Q: What does DFT (r2SCAN) give for Si replacing Sb in cesium tin antimonide Cs2SnSb2 (C2/c) (1 of 12 replaced)?
A: The substitution energy is 1.7 eV.

Q: What does PET-OMAD-S (machine-learned potential) give for a (1 1 0)-oriented surface of thallium copper hafnium sulfide TlCuHfS3 (Cmcm) (7.1 Å thick)?
A: The γ_surf is 0.5 J m-2.

Task: estimate the DFT-PBEsol result for a (11-20)-oriented surface of cobalt osmium fluoride CoOsF6 (R-3) (7.8 Å thick).
Answer: total magnetic moment per atom 0.8 μB/atom

Q: What does hybrid DFT (HSE06) give for Nb replacing Ge in lithium niobate-type GeO3Zn (1 of 8 replaced) (remark: doubtful: it includes the strain energy of another functional's geometry)?
A: The substitution energy is -2.2 eV.

Q: What does PBEsol+D3 give for a (0 1 0)-oriented surface of cesium lead tin telluride Cs2PbSn2Te4 (C2/m) (8.8 Å thick)?
A: The CBM depth below vacuum is 3.5 eV.

Task: estimate the HSEsol result for FeCo4Ir7 intermetallic (P2/m).
Answer: atomic volume 13 A^3/atom

Task: estimate the DFT (r2SCAN) result for Lu substituting for Pt in Pt (I4/mmm) (1 in 36).
Answer: DOS near EF (about ±0.4 eV) 1.328 states/eV per atom

Q: What does SG4 give for a (0 1 0)-oriented surface of mercury zinc selenide HgZnSe2 (Cm) (8.3 Å thick) (remark: doubtful: it includes the strain energy of another functional's geometry)?
A: The γ_surf is 0.2 J m-2.

Task: estimate the DFT (LDA) result for a sheet of YBiO2I2 (P4mm) (1 layer).
Answer: calculated energy band gap 1.8 eV

Q: What does DFT-PBEsol give for a (10-11)-oriented surface of FeCo4 intermetallic (P-3m1) (8.5 Å thick)?
A: The workfunction is 4.7 eV.

Task: estimate the DFT (r2SCAN) result for Si replacing Al in AlAsIn3Sb3 (Amm2) (1 of 4 replaced).
Answer: lattice constant a 4.487 Å, b lattice parameter 9.024 Å, c-axis lattice parameter 12.70 Å, average distance from the dopant site to its 4 nearest neighbors 2.639 Å and atomic volume change ΔΩ/Ω0 0.480 %

Task: estimate the MS-B86bl result for V6CoPd intermetallic (Pm-3).
Answer: DOS near EF (about ±0.4 eV) 1.200 states/eV per atom

Task: estimate the hybrid DFT (HSE06) result for the neutral Hf vacancy (15-fold site) in Hf5AlSn2 intermetallic (C2/c) (32 atoms per supercell).
Answer: DOS near EF (about ±0.4 eV) 0.602 states/eV per atom

Q: What does hybrid DFT (HSE06) give for La replacing Zr (site 1 of 4) in zirconium telluride Zr5Te6 (P-3m1) (1 of 15 replaced)?
A: The DOS near EF (about ±0.4 eV) is 0.469 states/eV per atom.

Q: What does PBEsol+DMFT give for Ge replacing Si (site 3 of 3) in manganese iron silicide Mn3Fe8Si5 (Pm-3m) (20% Ge substitution)?
A: The max. long-lived d moment (PM state) is 2.817 μ_B and the max. instantaneous d moment is 3.122 μ_B.

Q: What does DFT (r2SCAN) give for neutral interstitial O in infinite-layer CaCuO2 (32 atoms per supercell)?
A: The largest atomic shift in the host crystal is 0.223 Å.

Task: estimate the DFT-PBEsol result for the neutral Ba vacancy in barium niobium arsenide BaNbAs (P4/nmm) (24 atoms per supercell).
Answer: DOS near EF (about ±0.4 eV) 0.507 states/eV per atom

Task: estimate the r²SCAN+SOC result for a neutral Pt antisite on the Ge site (site 2 of 3) in calcium niobium platinum germanide Ca2NbPt3Ge4 (P-4m2) (30 atoms per supercell).
Answer: DOS near EF (about ±0.4 eV) 0.479 states/eV per atom

Task: estimate the DFT (r2SCAN) result for ZrTiCo2Ge2 (Pmn21).
Answer: atomic volume 15 A^3/atom

Q: What does hybrid DFT (HSE06) give for a (11-20)-oriented surface of cesium indium bismuth hydride CsInBiH (P3m1) (4.8 Å thick)?
A: The film thickness measured between the outermost atomic centers is 4.662 Å and the minimum atomic pair distance r_min is 1.795 Å.

Q: What does hybrid DFT (HSE06) give for the (010) surface of HfRh6Al5 (Cmmm) (12.6 Å film)?
A: The DOS near EF (about ±0.2 eV) is 0.328 states/eV per atom.

Task: estimate the DFT (r2SCAN) result for neutral interstitial Pd in Ir2PdZn4 intermetallic (I4/mmm) (28 atoms per supercell).
Answer: largest atomic shift in the host crystal 0.090 Å

Q: What does DFT-PBEsol give for the (110) surface of SrMnZrN3 (P21/m) (9.0 Å film)?
A: The ionization potential is 3.0 eV.

Task: estimate the DFT (r2SCAN) result for the neutral Pt vacancy in NbRu2Pt intermetallic (P4/mmm) (vs. pure elements, 32 atoms/cell).
Answer: defect formation energy 3.9 eV